DFT results

Crystal; Case; Functional; Remark; Result
reaction Mo(C6H6)2* → Mo(cyclo[CCHCHCHCHCH])(C6H6)* + H* on Mo(110) precovered with 1.1 C6H6 per nm²; cell cross-section 1.75 nm^2; rev-vdW-DF2; this method missed its lab check on clean surfaces' barriers; "activation barrier from the adsorbed reactant 0.75 eV; energy of the transition state less that on the clean surface, both relative to the gas 0.37 eV"
dissociation of adsorbed CH3CHCHC into adsorbed CH3CCHC and H on Ru(10-15); -; rev-vdW-DF2; this method missed its lab check; activation barrier from the adsorbed reactant 0.25 eV